Simulation summary

DFT (PBEsol) gives O substituting for N in δ-WN in P-6m2 (under +0.8% of biaxial strain in the (0001) plane, 25% O) a density of states within about 0.4 eV of the Fermi level of 0.472 states/eV per atom.

DFT (LDA) predicts that the Ge_Al defect in C15 CaAl₂ (1 out of 16) has a density of states within about 0.4 eV of the Fermi level of 0.488 states/eV per atom.

RPBE predicts that the V_Nb (q = 0) defect (next to 1 C and 5 N) in monoclinic Nb₄CN₃ in Cm (cell size N_atoms = 24) has a density of states within about 0.4 eV of the Fermi level of 0.358 states/eV per atom.

revTPSS predicts that monoclinic Ni₂PAsS₂ in P2₁ has a density of states within about 0.4 eV of the Fermi level of 0.508 states/eV per atom.

DFT (r2SCAN) gives cubic YCu in Pm-3m a density of states within about 0.4 eV of the Fermi level of 0.625 states/eV per atom.

PW91 gives tetragonal GaSn₇Ge₈ in P-4m2 (distant pair) (remark: doubtful) a density of states within about 0.4 eV of the Fermi level of 0.190 states/eV per atom.

DFT (PBE) gives the Al_Ni defect in orthorhombic FeNiB₂ in Amm2 (1 out of 6) a density of states within about 0.4 eV of the Fermi level of 0.476 states/eV per atom, a spin polarisation near the Fermi level of -20.48 %, a net spin moment of the cell of 7.23 μB and a largest spin moment on one atom of 1.192 μB.

optB88-vdW gives the I_Se defect (site 1 of 4) in monoclinic WMoSe₂Te₂ in Pm (12.5% I doping) (remark: doubtful: the average over energy may be far from the value at the Fermi level itself, and can even change the other way) a density of states within about 0.4 eV of the Fermi level of 0.327 states/eV per atom.

LAK gives hexagonal VAs in P6₃/mmc a density of states within about 0.4 eV of the Fermi level of 0.658 states/eV per atom.

DFT (r2SCAN) predicts that the V_Nb (q = 0) defect in trigonal NbPtSSe₃ in P3m1 (cell size N_atoms = 24) has a density of states within about 0.4 eV of the Fermi level of 0.330 states/eV per atom.

TPSS predicts that monoclinic HfZrTi₂Si₈ in Cm has a density of states within about 0.4 eV of the Fermi level of 0.287 states/eV per atom.

DFT (PBE) gives a neutral Zr vacancy in Hf2ZrCN2 in P-3m1 (24-atom cell) a density of states within about 0.4 eV of the Fermi level of 0.179 states/eV per atom.